Computed values

compound & symmetry & case & method & energy of formation [eV per atom] \\
\hline
Cl18 Sc1 Ti8 & P1, No. 1 & - & r2SCAN+U+rVV10 & -1.91 \\
Hg5 Sb2 Te3 & Pmma, No. 51 & no spin & r²SCAN & -0.08 \\